Formula, Symmetry, System, Theory, Computed VBM–CBM gap [eV], lab value
AgY₄Ga₃, P4/mmm, -, MS2, 0.00, -
Cd₂SnO₄, Pbam, +2.25% uniaxial strain along [001], GW (G0W0@HSE06), 2.10, -
IrCuAl₂, Fm-3m, -, hybrid DFT (HSE06), 0.00, -
ordered W₁.₅Mo₀.₅CSi, P3m1, -, hybrid DFT (HSE06), 0.00, -
LiCuGa₂Se₄, I-4, +0.75% uniaxial strain along [110], DFT-PBEsol, 0.91, -
LiAg₂Si, Fm-3m, -, rev-vdW-DF2, 0.00, -
ordered Ta₃Mo₀.₅W₁.₅, Amm2, -, HISS, 0.00, -
KScIn₂I₅Cl, P1, -, TASK, 2.81, -
KRhSe2, R-3m, on the lattice of RbRhSe2, MN15, 3.01, -
MgHg₂Te₃, Imm2, at 4 GPa, GW (G0W0@HSE06), 1.54, -
Ti₄V₂CN, P-3m1, -, PBEsol+DMFT, 0.00, -
rutile-type ZrO₂, -, -, hybrid DFT (HSE06), 5.16, ZrO2 (phase not stated): band gap 5.8 eV (gate oxide)
Hf₂MoN, Immm, -, optB86b-vdW, 0.00, -
Y₆C₂NO₃, C2/m, at 4 GPa, DFT (r2SCAN), 0.00, -
Pb₃CdSe₂Te₂, R3m, -, DFT (r2SCAN), 0.99, -
ordered LiCl₀.₅I₀.₅, I-42d, -1.5% biaxial strain in the (001) plane, vdW-DF3-opt1, 4.44, -